Computed values

With binary-encounter-Bethe (BEB) theory on Hartree-Fock orbitals with an ωB97M-V threshold, we obtain for gaseous NbOF3 (name: trifluorooxoniobium) (remark: not checked against measurements; Hartree-Fock's electronic state may differ from DFT's) a peak total electron-impact ionization cross section of 7.40 Å² and an electron energy at the peak of the ionization cross section of 116 eV.
With binary-encounter-Bethe (BEB) theory on Hartree-Fock orbitals with an ωB97M-V threshold, we obtain for gaseous IrS (name: iridium monosulfide) (remark: not checked against measurements; Hartree-Fock's electronic state may differ from DFT's) a peak total electron-impact ionization cross section of 9.71 Å² and an electron energy at the peak of the ionization cross section of 63 eV.
With binary-encounter-Bethe (BEB) theory on Hartree-Fock orbitals with an ωB97M-V threshold, we obtain for gaseous GeCl3(OPh) (name: trichloro(phenoxy)germane) (remark: not checked against measurements) a peak total electron-impact ionization cross section of 24.2 Å² and an electron energy at the peak of the ionization cross section of 76 eV.
Calculations on gaseous MoCl5(SMe) (name: pentachloro(methanethiolato)molybdenum) with binary-encounter-Bethe (BEB) theory on Hartree-Fock orbitals with an ωB97M-V threshold (remark: not checked against measurements; its ionization threshold is unsure; Hartree-Fock's electronic state may differ from DFT's; spin-contaminated) yield a peak total electron-impact ionization cross section of 25.1 Å² and an electron energy at the peak of the ionization cross section of 72 eV.
With binary-encounter-Bethe (BEB) theory on Hartree-Fock orbitals with an ωB97M-V threshold, we obtain for gaseous SiCl3(NiPr2) (name: trichloro(diisopropylamino)silane) (remark: not checked against measurements) a peak total electron-impact ionization cross section of 28.6 Å² and an electron energy at the peak of the ionization cross section of 75 eV.
Calculations on gaseous RhMe (name: methylrhodium) with binary-encounter-Bethe (BEB) theory on Hartree-Fock orbitals with an ωB97M-V threshold (remark: not checked against measurements; Hartree-Fock's electronic state may differ from DFT's; a ground state's spin is unsure) yield a peak total electron-impact ionization cross section of 9.36 Å² and an electron energy at the peak of the ionization cross section of 72 eV.
Calculations on gaseous GeH3(NHtBu) (name: (tert-butylamino)germane) with binary-encounter-Bethe (BEB) theory on Hartree-Fock orbitals with an ωB97M-V threshold (remark: not checked against measurements) yield a peak total electron-impact ionization cross section of 17.2 Å² and an electron energy at the peak of the ionization cross section of 72 eV.
Calculations on gaseous PO2(OH) (name: hydroxodioxophosphorus) with binary-encounter-Bethe (BEB) theory on Hartree-Fock orbitals with an ωB97M-V threshold (remark: not checked against measurements) yield a peak total electron-impact ionization cross section of 6.54 Å² and an electron energy at the peak of the ionization cross section of 98 eV.
Calculations on gaseous Ti(OMe)3(SMe) (name: (methanethiolato)trimethoxotitanium) with binary-encounter-Bethe (BEB) theory on Hartree-Fock orbitals with an ωB97M-V threshold (remark: not checked against measurements; Hartree-Fock's electronic state may differ from DFT's) yield a peak total electron-impact ionization cross section of 22.3 Å² and an electron energy at the peak of the ionization cross section of 80 eV.
With binary-encounter-Bethe (BEB) theory on Hartree-Fock orbitals with an ωB97M-V threshold, we obtain for gaseous In(tBu)3 (name: tris(tert-butyl)indium) (remark: not checked against measurements) a peak total electron-impact ionization cross section of 36.8 Å² and an electron energy at the peak of the ionization cross section of 74 eV.
Calculations on gaseous ReI2 (name: rhenium diiodide) with binary-encounter-Bethe (BEB) theory on Hartree-Fock orbitals with an ωB97M-V threshold (remark: not checked against measurements; Hartree-Fock's electronic state may differ from DFT's) yield a peak total electron-impact ionization cross section of 15.4 Å² and an electron energy at the peak of the ionization cross section of 56 eV.
Calculations on gaseous ZrOI (name: iodooxozirconium) with binary-encounter-Bethe (BEB) theory on Hartree-Fock orbitals with an ωB97M-V threshold (remark: not checked against measurements; Hartree-Fock's electronic state may differ from DFT's) yield a peak total electron-impact ionization cross section of 11.8 Å² and an electron energy at the peak of the ionization cross section of 60 eV.